First-principles data

Within SevenNet-l3i5 (machine-learned potential), monoclinic Ge1 Pt1 Ru1 Si1 (#6) is found to have a ΔHf of -0.53 eV atom⁻¹.
tetragonal Hf2 O9 Pb3 Zr1 (#123) was studied in PBE (remark: doubtful: it includes the strain energy of another functional's geometry), where its ΔHf equals -2.52 eV atom⁻¹.
Within PBE, NbPtSi2 (Pmmm) is found to have a ΔHf of -0.49 eV atom⁻¹.
Within rSCAN, trigonal B1 Ga2 In1 P4 (#156) (P3m1-type order, 10% pairs of dissimilar atoms) (remark: doubtful: it includes the strain energy of another functional's geometry) is found to have a ΔHf of -0.19 eV atom⁻¹.
Ca3CoVO6 (C2/c) was studied in PBE+U, where its ΔHf equals -2.77 eV atom⁻¹.
Within LDA, cubic In1 La2 O6 Ru1 (#225) is found to have a ΔHf of -2.48 eV atom⁻¹.
Cs2SnSe3 (C2/m) was studied in MS2, where its ΔHf equals -1.03 eV atom⁻¹.
Within PBE, Sn2Si4CGe5 (P3m1) is found to have a ΔHf of 0.30 eV atom⁻¹.
trigonal Ge1 Si4 Sn1 (#156) was studied in rSCAN (remark: doubtful: it includes the strain energy of another functional's geometry), where its ΔHf equals 0.09 eV atom⁻¹.
Within PBE+U, KNa3Cr2F12 (P-4m2) is found to have a ΔHf of -2.86 eV atom⁻¹.
When Rh1 Ti1 (phase not stated) is measured, the formation enthalpy is -143 kJ/mol (calorimetry at 1400 K, high-temperature mixing calorimetry). Within PET-OMAD-S (machine-learned potential), rhombohedral Rh1 Ti1 (#166) is found to have a ΔHf of -0.55 eV atom⁻¹.
Li2SbNbO6 (Amm2) was studied in PBE, where its ΔHf equals -1.95 eV atom⁻¹.
orthorhombic Ge7 Si5 Sn2 (#44) (Imm2-type order, 48% pairs of dissimilar atoms) was studied in PBE (remark: doubtful: it includes the strain energy of another functional's geometry), where its ΔHf equals 0.07 eV atom⁻¹.
Within revPBE+D3(BJ), trigonal Ga2 N1 P1 (#156) is found to have a ΔHf of -0.16 eV atom⁻¹.
rhombohedral N4 Nb3 Ta1 (#166) was studied in r2SCAN, where its ΔHf equals -1.08 eV atom⁻¹.
Within PBE+U, cubic Cu2 F6 Mn2 O1 (#227) is found to have a ΔHf of -2.05 eV atom⁻¹.